PdAuAg$_4$ [#12], (0 1 0) facet, thickness t = 4.1 Å | r2SCAN | average nearest-neighbour interatomic distance: 2.787 Å | slab thickness d between the centres of the outermost atoms: 2.116 Å | minimum atomic pair distance r$_{min}$: 2.777 Å
BaLaFeO4 [I4mm], (100) surface, 9.4 Å film | r2SCAN | average nearest-neighbour interatomic distance: 2.126 Å | slab thickness d between the centres of the outermost atoms: 8.037 Å | minimum atomic pair distance r$_{min}$: 1.904 Å
Ba2Pt2Al [R-3m], (10-10) surface, 3.8 Å film | PBEsol | average nearest-neighbour interatomic distance: 2.672 Å | minimum atomic pair distance r$_{min}$: 2.432 Å
CaLaRh4In2 [P-6m2], (11-20) surface, 11.3 Å film | r2SCAN | average nearest-neighbour interatomic distance: 2.681 Å | slab thickness d between the centres of the outermost atoms: 9.719 Å | minimum atomic pair distance r$_{min}$: 2.456 Å